HSE06 predicts that the lithium–indium complex (Li_i–In_Hf) in monoclinic HfO2 [P21/c] (charge +1, spin 1/2, about C1 symmetry, nucleus: Hf with 7 O at 2.07 to 2.19 Å, 2.16 Å from the atom with the most spin) has a net spin on the atom (in its Voronoi cell) of -0.018 electrons, a net s spin on the atom (in its PAW sphere) of -0.001 electrons, a net p spin on the atom (in its PAW sphere) of -0.001 electrons and a net d spin on the atom (in its PAW sphere) of -0.018 electrons.